Simulation summary

| Formula | Symmetry | Theory | Bulk elastic modulus [GPa] |
|---|---|---|---|
| AgCu<sub>2</sub>AuSn<sub>2</sub> | Cmcm | PBEsol | 100 |
| CsICl<sub>6</sub> | R-3m | LDA | 20 |